Computed values

Al2TiV [No. 123] was studied in r2SCAN+SOC, where its ΔEf equals -0.36 eV per atom.